- orthorhombic ordered BaSrHf0.5Ti0.5S4 [#38]: DFT-r2SCAN (remark: doubtful: the cell and its end members may not have kept one structure) mixing energy relative to BaSrTiS4 and BaSrHfS4 in the I4mm structure 0.498 meV per atom